Within DFT (PBEsol), a slab model of the (100) surface of PdBaGe$_3$ (thickness ~9 Å, Pt replacing the outermost Pd atoms) (remark: doubtful) is found to have an electronic density of states near the Fermi level (within about 0.2 eV) of 0.424 states/eV per atom. The (101) surface of V3Mo2Rh [P4/mmm] (11.5 Å film) was studied in BEEF-vdW, where its electronic density of states near the Fermi level (within about 0.2 eV) equals 0.957 states/eV per atom. Within DFT (LDA), the (11-20) surface of CaZnSi [P63/mmc] (4.2 Å film) is found to have an electronic density of states near the Fermi level (within about 0.2 eV) of 0.213 states/eV per atom. A slab model of the (100) surface of In$_4$Cu$_2$Au (film thickness ~11 Å, plane indexed on the ordered lattice, Sn replacing the outermost In atoms) was studied in hybrid DFT (HSE06), where its electronic density of states near the Fermi level (within about 0.2 eV) equals 0.339 states/eV per atom.